Within r2SCAN+rVV10, Ga (Cmce) (no spin) is found to have a theoretical density of 6.12 g/cm³, an atomisation energy per atom of 3.03 eV/atom and an electronic density of states at the Fermi level N(EF) of 0.154 per eV per atom. Measurements on Ga (Cmce) find a cohesive energy of 2.82 eV per atom (sublimation energy). Measurements on Ga (complex, Cmce) find a density of 5.91 g/cm³ (298 K).

Within DFT-HSE06, monoclinic I2O6Zn (P21) is found to have a HSE06 Fermi surface complexity factor for electrons of 2.4, a HSE06 electron effective mass along the lightest direction of 1.53 m₀, a HSE06 electron effective mass along the heaviest direction of 3.11 m₀, a smallest HSE06 direct gap between the first and second conduction bands near the band edge of 0.10 eV, an assured Fermi surface complexity factor for electrons from HSE06 of 1.5 and an assured electron density-of-states effective mass (HSE06) of 2.69 m₀.